Calculated properties

Crystal & Symmetry & System & Functional & Calculated electronic band gap [eV] \\
\hline
ScTiP₂ & #123 & - & r²SCAN & 0.00 \\
Co₂Pt₂Ni₃ & #12 & - & r²SCAN & 0.00 \\
CsZnCoH₆ & #149 & at 3 GPa & GGA-PBEsol & 1.61 \\
Sc2VAsO8 & Amm2 & +0.75% biaxial strain in the (001) plane & evGW0@r2SCAN & 6.31 \\
ReNb₂WSe₈ & #187 & - & mBEEF & 0.00 \\
Bi₈Te₃ & #166 & -0.5% biaxial strain in the (0001) plane & HSE06 & 0.00 \\
eriochalcite (H₄CuO₂Cl₂) & - & - & GW (G0W0 from r2SCAN) & 4.31 \\
NaIn₃P₂Te₂ & #115 & - & N12 & 0.38 \\
CuAg₃Mo₂Te₈ & #22 & +1% biaxial strain in the (010) plane & GW (G0W0 from r2SCAN) & 0.79 \\
TaNb6WC4 & P3m1 & +0.5% biaxial strain in the (0001) plane & HSE06 & 0.00 \\
In₄BiAs₂Sb & #115 & - & TM & 0.00 \\
HgCdSeTe & R3m & on the lattice of HgZnSeTe & LDA & 0.00 \\